Computed values

According to SevenNet-0 (machine-learned potential), a neutral Rh vacancy (5-fold site) in CaRh2Al2 (P4/nmm) (30-atom cell, from the pure elements) has a formation enthalpy of 1.57 eV.

According to PET-OMat-S (machine-learned potential), neutral V_{In} in RbTl2InBr4 (P2/m) (32-atom supercell, elemental reference states) has a formation enthalpy of 0.75 eV.

According to r2SCAN, a neutral O interstitial in UPS (P4/nmm) (24-atom cell, from the pure elements) (remark: doubtful: it includes the strain energy of another functional's geometry) has a formation enthalpy of -2.41 eV.

At the PET-MAD-S 1.6 (machine-learned potential) level, a neutral Te-on-Se antisite in MgHgSeTe (Pmm2) (32-atom cell, from the pure elements) shows a formation enthalpy of 0.40 eV.

At the HSE06 level, neutral V_{Au} (site 1 of 2) in ordered Zr1.5Ti1.5Au (Pmm2) (32-atom supercell, elemental reference states) (remark: doubtful: it includes the strain energy of another functional's geometry) shows a formation enthalpy of 4.43 eV.

According to r2SCAN, neutral V_{Pt} in SrPtH4 (Immm) (36-atom supercell, elemental reference states) has a formation enthalpy of 3.48 eV.

According to MACE-MPA-0+D3(BJ) (machine-learned potential), neutral V_{Cs} in CsCu3S2 (P-3m1) (36-atom supercell, elemental reference states) has a formation enthalpy of 3.09 eV.

At the r2SCAN+D3(BJ) level, neutral V_{Pd} (site 3 of 5) in MgSc3Pd12 (P4/mmm) (32-atom supercell, elemental reference states) shows a formation enthalpy of 1.92 eV.

At the PET-OMat-S (machine-learned potential) level, neutral Se_{S} in KBiSSe (R3m) (28-atom supercell, elemental reference states) shows a formation enthalpy of 0.04 eV.

According to LAK, neutral Se_{Pd} (site 2 of 3) in Pd3AgSe6 (R3) (40-atom supercell, elemental reference states) (remark: doubtful: it includes the strain energy of another functional's geometry) has a formation enthalpy of 2.35 eV.

At the MACE-MPA-0 (machine-learned potential) level, a neutral Na vacancy in KNaSmNbO5 (P4/nmm) (36-atom cell, from the pure elements) shows a formation enthalpy of 2.60 eV.

According to r2SCAN+D4, neutral V_{S} (site 6 of 8) in ordered Cd0.125Hg0.375Zn0.5S (P3m1) (48-atom supercell, elemental reference states) (remark: doubtful: it includes the strain energy of another functional's geometry) has a formation enthalpy of 4.00 eV.

According to r2SCAN+SOC, neutral V_{Pt} (next to 4 Ga and 8 Pt) in HfPt6Ga (P4/mmm) (32-atom supercell, elemental reference states) (remark: doubtful: it includes the strain energy of another functional's geometry) has a formation enthalpy of 1.26 eV.

At the LAK level, neutral V_{Ga} in ordered In0.25Ga0.25Al0.5P (R3m) (32-atom supercell, elemental reference states) (remark: doubtful: it includes the strain energy of another functional's geometry) shows a formation enthalpy of 4.87 eV.

According to BEEF-vdW, neutral H_{i} in SrIrSi (P4/nmm) (24-atom supercell, elemental reference states) has a formation enthalpy of -0.56 eV.

At the HSE06 level, a neutral Mo vacancy (site 2 of 2) in Ta4Mo3 (I4/mmm) (35-atom cell, Mo-rich) (remark: doubtful: it includes the strain energy of another functional's geometry) shows a formation enthalpy of 3.35 eV.